DFT results

Q: What does GGA-PBEsol give for trigonal Nb1 S3 Te1 W1 in P3m1, no. 156?
A: The electronic DOS in a window of about ±0.2 eV centered on the Fermi energy is 0.474 states/eV per atom.

Task: estimate the GGA-PBEsol result for wurtsalt ZnZrN2 in P3m1 (+3% biaxial strain in the (0001) plane, other dimensions held).
Answer: E_strain 30.19 meV per atom and ⟨σ∥⟩ (tension positive) 13.09 GPa

Task: estimate the HSE result for hexagonal Ag1 As2 Au1 Ba2 in P6̄m2, no. 187.
Answer: average volume per atom 27.7 Å3/atom

Task: estimate the BEEF-vdW result for orthorhombic ordered MoSn₁.₅Si₀.₅ in Fmm2, no. 42.
Answer: average volume per atom 19.9 Å3/atom

Q: What does r2SCAN+D3(BJ) give for SrIn2O4 in Pnma (-0.8% biaxial strain in the (001) plane)?
A: The ε∞ (isotropic average) is 4.166 and the directionally averaged long-wavelength refractive index is 2.041.

Task: estimate the GGA-PBEsol result for orthorhombic ordered Ga₀.₂₅Al₀.₇₅Sb₀.₇₅As₀.₂₅ in Pmm2, no. 25 (-0.75% biaxial strain in the (100) plane).
Answer: E_strain 1.141 meV per atom and ⟨σ∥⟩ (tension positive) -0.893 GPa

Task: estimate the r²SCAN result for Al5N2As3 in I-4m2.
Answer: density 3.838 g/cc, ⟨dNN⟩ 2.196 Å, cell length a 3.684 Å, unit-cell parameter c 24.72 Å and mean distance between the Al site and its first-shell neighbors 2.200 Å

Task: estimate the r²SCAN result for tetragonal Au3 Hf2 Rh1 in P4mm, no. 99 (+0.5% uniaxial strain along [110]).
Answer: theoretical bandgap energy 0.00 eV

Task: estimate the GGA-PBEsol result for La3Ni2Au in P4/mmm.
Answer: elastic stiffness coefficient c33 102.2 GPa, elastic stiffness coefficient c44 7.91 GPa, Poisson's ratio from the Hill-averaged bulk and shear moduli 0.415, longitudinal wave velocity of the polycrystalline aggregate 3.142 km/s, polycrystalline shear wave velocity 1.200 km/s and θD from the mean sound velocity 143.4 K

Q: What does M06-2X give for cubic Au1 Ba1 Bi1 Sr1 in F4̄3m, no. 216?
A: The theoretical bandgap energy is 2.53 eV.

Task: estimate the HISS result for Heusler MnIr₂Al in Fm3̄m, no. 225.
Answer: theoretical bandgap energy 0.00 eV

Q: What does r²SCAN give for tetragonal Ag1 In5 Y1 in P4/mmm, no. 123?
A: The electronic DOS in a window of about ±0.2 eV centered on the Fermi energy is 0.408 states/eV per atom.